Computed values

Compound & Symmetry & System & Functional & Remark & Result \\
\hline
Pd3Ag2Sn & P2/m & Pt substituting for Pd (next to 6 Ag, 4 Pd and 2 Sn), 1 in 12 & r2SCAN & - & substitutional energy 0.15 eV \\
Pb2Cd2S3Te & P1 & neutral F interstitial, 32-atom cell, from the pure elements & vdW-DF-cx & doubtful: it includes the strain energy of another functional's geometry & ΔEf -2.33 eV \\